Computed values

Sc$_{5}$C (R-3m), (11-20) face, 4.9 Å thick film
functional: r²SCAN
surface energy: 1.57 J/m²

CaLa$_{4}$N$_{4}$ (I4/m), (001) face, 5.3 Å thick film
functional: SG4
remark: doubtful: it includes the strain energy of another functional's geometry
surface energy: 0.43 J/m²

TiCrMnAl (F-43m), (110) face, 4.2 Å thick film
functional: GGA-PBEsol
surface energy: 2.37 J/m²

TaAu$_{5}$ (C2/m), (110) face, 11.1 Å thick film
functional: EAM (force field)
surface energy: 1.19 J/m²

CoNi (C2/m), (001) face, 15.1 Å thick film
functional: GGA-PBEsol
surface energy: 2.62 J/m²

IrCu (P4/nmm), (110) surface, 7.7 Å film
functional: PET-OMat-S (machine-learned potential)
surface energy: 2.40 J/m²

AuAg (P-6m2), (11-20) face, 5.7 Å thick film
functional: EAM (force field)
surface energy: 1.11 J/m²

MnFeGe (Pnma), (100) face, 12.8 Å thick film
functional: vdW-DF-cx
remark: doubtful: it includes the strain energy of another functional's geometry
surface energy: 2.57 J/m²